First-principles data

Si(001)-2×1 with adsorbed H on all spectator sites, band of the antisymmetric deformation of SiH3 bonded to Si (mixed with the antisymmetric deformation of SiH3 bonded to Ge; 2 modes per cell) at the reacting site after the step Si2H6(g) → SiH3* + SiH3* (at neighbouring atoms of two dimers in one row (bare Si and bare Ge)), 2.4 nm² surface cell / PBEsol (remark: not checked against measurements; the product may have lower forms; rough, from few k-points) / IR intensity per cell summed over both in-plane directions 98 km/mol
(101) surface of α-cristobalite SiO₂ with 4.9 NH₂ groups per nm², band of the symmetric N-H stretch of weakly hydrogen-bonded NH2 bonded to Si (one mode per cell) at the reacting site before the step N-H* + SiMe3(NMe2) → N-SiMe3* + HNMe2, 1.6 nm² surface cell / PBEsol (remark: not checked against measurements; one of several forms of this termination) / IR intensity per cell with the field normal to the surface 0.1 km/mol